First-principles data

LaCoSb2 [P4/nmm] by mBEEF (remark: doubtful: it includes the strain energy of another functional's geometry) => formation enthalpy -0.77 eV per atom
Ru2PtNiAl4 [P4mm] by LDA => formation enthalpy -0.78 eV per atom
AgCu2O4 [Imma] by MACE-MPA-0 (machine-learned potential) => formation enthalpy -0.44 eV per atom
AlGa3P2As2 [R3m] by r²SCAN-L (remark: doubtful: it includes the strain energy of another functional's geometry) => formation enthalpy -0.50 eV per atom